[r2SCAN] Pd5Cu2Ag in I4/mmm: Bader volume averaged over Pd sites = 15.5 Å3, Bader volume averaged over Cu sites = 11.4 Å3, Bader volume averaged over Ag sites = 14.8 Å3
[r2SCAN] trigonal Na14Cd2O9 in P-3, No. 147: Bader volume averaged over Na sites = 9.3 Å3, Bader volume averaged over Cd sites = 19.8 Å3, Bader volume averaged over O sites = 22.0 Å3